[r²SCAN+rVV10] terbium cobalt telluride Tb6CoTe2 (Pmc21): DOS at E_F = 0.68 per eV per atom
[r2SCAN] Mg-Au-Al compound MgAuAl (P-62m): DOS at E_F = 0.37 per eV per atom
[r2SCAN] Y-Ni-Cu compound Y3Ni8Cu (R3m): DOS at E_F = 0.67 per eV per atom
[r2SCAN] Ca-Pt-Al compound CaPtAl2 (Cmcm): DOS at E_F = 0.38 per eV per atom
[r2SCAN] Ta4NbSn (C2/m): DOS at E_F = 0.75 per eV per atom
[r2SCAN] nickel copper germanide Ni5CuGe3 (P63/mcm): DOS at E_F = 0.44 per eV per atom
[r²SCAN+rVV10] La3 Sb2 Te1 (P-3m1): DOS at E_F = 0.34 per eV per atom
[r2SCAN] V-Ni-Cu compound VNi4Cu3 (I4/mmm): DOS at E_F = 0.80 per eV per atom
[r²SCAN+rVV10] Cd1 Hg1 S1 Te1 (R3m): DOS at E_F = 0.006 per eV per atom
[r2SCAN] Ga-Sn compound Ga7Sn (Fm-3m): DOS at E_F = 0.40 per eV per atom
[r2SCAN] Eu1 Ge2 Hf1 O7 (C2): DOS at E_F = 0.14 per eV per atom
[r2SCAN] CrGe (chromium monogermanide) (Amm2): DOS at E_F = 0.55 per eV per atom